Calculated properties

Mg₃Pt₅Be in #189, (213̄0) surface / DFT (r2SCAN) / surface formation energy: 1.6 J/m2
Ca₇Bi₂TeI₆ in #162, (101̄2) surface / DFT (r2SCAN) / surface formation energy: 0.4 J/m2
BaNiGeO in #129, compare: mixture / DFT-PBEsol / PBEsol equilibrium volume: 17.39 Å³/atom / PBEsol formation energy: -1.421 eV atom⁻¹ / highest PBEsol on-site magnetic moment: 0.00 μ_B
BeGeTeO6 in P42nm / DD-r2SCANH with spin-orbit coupling / calculated band gap: 4.8 eV
CuO in #131 / hybrid DFT (HSE06) / calculated band gap: 2.7 eV
CsHf24Sb20Te8 in P-6m2 / r2SCAN+rVV10 / Wulff-averaged surface energy: 0.34 J/m2 / relative area of the most exposed facet family in the Wulff construction: 76 % / degree of flatness of the equilibrium particle shape: 5.97 / elongation of the equilibrium crystal shape: 1 / ECS sphericity: 0.56 / E_form (5 nm NP): -0.570 eV atom⁻¹
Dy₂Ru₂GaSi₃ in #11 / DFT (r2SCAN) / formation energy: -0.9 eV atom⁻¹
CaPbTeO₆ in #102 / r2SCAN+rVV10 / formation energy: -1.6 eV atom⁻¹
TiRe in Pm-3m, (211) surface / DFT (r2SCAN) / surface formation energy: 3.1 J/m2
Fe₂SiO₄ olivine / hybrid DFT (HSE06) / net spin moment: 0.0 μB per atom
Al8Ge in I4/mmm, (411) surface / DFT (r2SCAN) / surface formation energy: 0.9 J/m2
K2LaSb3O10 in Pnn2 / DFT (r2SCAN) / formation energy: -2.0 eV atom⁻¹
CsCuHgSiS₄ in #24 / hybrid DFT (HSE06) / net spin moment: 0.0 μB per atom
Ti₅Au₄ in #129 / DFT (r2SCAN) / net spin moment: 0.0 μB per atom
FeZrTe in F-43m / hybrid DFT (HSE06) / calculated minimum vertical gap between the valence and conduction bands: 2.57 eV / calculated band-gap energy (incl. SOC): 1.78 eV
Hg₃SiS₂F₆ in #164, (0001) surface / r2SCAN+rVV10 / semilocal IP: 8.26 eV / semilocal EA: 4.72 eV